Compound	Case	Theory	Remark	Result
Au3Zn on β-Ga2O3(100)	-	r²SCAN with HSE06 band edges	this method failed its lab check	electron barrier 0.59 eV; hole barrier 3.60 eV
La gate on a-HfO2	-	DFT-r2SCAN	a learned potential made the glass; this method failed a lab check: effective work function on HfO₂	effective work function 3.217 eV
AgMg(110)–Al-terminated Nb2AlC(0001) interface	-	r²SCAN+rVV10	-	work of separation 2.33 J/m²; work of adhesion (at most twice the metal's surface energy) 2.18 J/m²; contact angle 0 degrees; spacing 2.28 Å
P42/mnm TaO2(110) on Pm-3m PbTiO3(100)	-	r²SCAN+rVV10 with HSE06 band edges	this method failed a lab check: a barrier's change between two metals on one substrate	electron barrier 0.07 eV; hole barrier 2.64 eV
PtSn on F-terminated diamond(111)	-	r²SCAN with HSE06 band edges	this method failed its lab check	electron barrier 0.76 eV; hole barrier 4.53 eV
SrHfO3/Ba0.5Pb0.5SnO3 on La0.5Bi0.5Al0.25In0.75O3(001)	-	a dielectric-dependent hybrid with spin–orbit coupling	this method failed a lab check: barrier for electrons	electron barrier from the first layer into the second -2.735 eV
rhombohedral TlErS2(0001)/rhombohedral Ba2PCl(0001) junction	-	r²SCAN+rVV10	-	work of separation 0.17 J/m²; shortest distance across 3.19 Å; interface dipole -0.18 eV
rhombohedral TlErS2(0001)/tetragonal MgSiAs2(110) junction	-	r²SCAN+rVV10	-	work of separation 0.24 J/m²; shortest distance across 2.99 Å; interface dipole -0.36 eV
fluorite-type PrH2(111) contact on orthorhombic TaVO5(010)	-	r²SCAN+rVV10 with HSE06 band edges	this method failed a lab check: a barrier's change between two metals on one substrate; 4f levels left out	electron barrier 0.00 eV; hole barrier 3.50 eV
trigonal HfTe2(0001)/cubic PbS(110) junction	-	r²SCAN+rVV10	-	shortest distance across 3.46 Å; interface dipole 0.27 eV
CoAl(110) on TaN-ended Ta2N(−12−11) (ε-Fe2N structure)	-	r²SCAN+rVV10	-	work of separation 3.99 J/m²; work of adhesion (at most twice the metal's surface energy) 3.99 J/m²; contact angle 61 degrees; spacing 2.15 Å
AlN(000-1)–Zr3Cu4Si2 interface	-	DFT-r2SCAN	-	interface energy 1.75 J/m²
a-Ta0.9Ga0.1O2.4/GaN heterojunction	-	DFT-r2SCAN	a learned potential made the glass	insulator density 6.617 g/cm³; insulator's optical permittivity 3.832
a-Al0.7Si0.3O1.65/InAlAs2 heterojunction	-	r²SCAN with hybrid band edges	a learned potential made the glass; this method failed its lab check	electron barrier 2.90 eV; hole barrier 3.607 eV
tetragonal TiSb2(101)/cubic In2O3(110) junction	-	r²SCAN+rVV10	-	shortest distance across 1.73 Å; interface dipole 0.20 eV
cubic Mg2Ge(111)/rhombohedral MgTiO3(0001) junction	-	r²SCAN+rVV10	-	work of separation 1.13 J/m²; shortest distance across 2.02 Å; interface dipole 0.89 eV
P-3m1 SrMg2Sb2(0001) on C2/m Gd3BiO3(100)	-	r²SCAN+rVV10	-	work of separation 1.02 J/m²; shortest distance across 1.98 Å; interface dipole 0.25 eV
Fd-3m ZrMo2(111) on P-3m1 TiS2(0001)	-	r²SCAN+rVV10	this method failed a lab check: work of separation	work of separation 2.88 J/m²
a-Y0.8Zr0.2O1.6/4H-SiC heterojunction	-	dielectric-dependent PBE0	a learned potential made the glass	calculated insulator gap 5.606 eV
AlGaAs2(001)–AuGa interface	-	r²SCAN with HSE06 band edges	this method failed its lab check	electron barrier 1.06 eV; hole barrier 0.68 eV
La3Cr on amorphous Al2O3	-	DFT-r2SCAN	a learned potential made the glass; this method failed a lab check: effective work function on HfO₂	effective work function 3.411 eV
Pna21 MgGeN2(010) on P3121 GeO2(10-10)	-	r²SCAN+rVV10 with HSE06 band edges	-	valence offset (film less substrate) 1.02 eV; conduction offset (film less substrate) -0.25 eV
P-3m1 La2O2S(01-11) on I4/mmm Nd2O2Te(102)	-	r²SCAN+rVV10	-	work of separation 0.81 J/m²; shortest distance across 2.41 Å; interface dipole -0.31 eV
β-Ga1.25Al0.75O3/β-Al1.5In0.25Ga0.25O3 heterojunction grown on β-Al1.25Ga0.75O3(001)	-	a dielectric-dependent hybrid with spin–orbit coupling	-	electron barrier from the first layer into the second 0.202 eV; calculated first layer's gap 6.058 eV; calculated second layer's gap 6.400 eV
crystalline Pt3Ta gate on a-ZrO2, with 7 interfacial O atoms per nm²	-	DFT-r2SCAN	a learned potential made the glass; this method failed its lab check	effective work function 5.387 eV
InGaAs2(001)–Rh2Ge interface	-	r²SCAN with HSE06 band edges	this method failed a lab check: a barrier's change between two contacts on one III–V crystal; this method failed a lab check: a barrier's change between two nitrides or other such compounds on Si or Ge	electron barrier 0.06 eV; hole barrier 0.46 eV
a-Ta0.6Nb0.4O1.52N0.65/GaN heterojunction	-	dielectric-dependent PBE0	a learned potential made the glass	calculated insulator gap 3.501 eV
cubic FeCo(110)/L10 NbIr(100) junction	-	r²SCAN+rVV10	-	work of separation 5.10 J/m²; shortest distance across 2.48 Å; contact potential 0.49 eV
cubic ZnSe(100)/tetragonal InGaAs2(001) [zincblende (100)], fit 3	-	DFT-HSE06	not checked against measurements	valence offset (film less substrate) -0.60 eV; conduction offset (film less substrate) 1.15 eV
Pnma PtGe(101) on R-3c AlF3(01-12)	-	r²SCAN+rVV10	this method failed a lab check: work of separation	work of separation 0.31 J/m²
Si(111)–CoSi interface, with interfacial Zn	-	DFT-r2SCAN	-	interface energy 1.54 J/m²
Te in place of N at the interface of Pt(311) on GaN(10-10)	0.67×10¹⁴ per cm²	DFT-r2SCAN	an idealized interface; this method failed its lab check on Si and Ge	shift of the electron barrier (doped less clean) -0.12 eV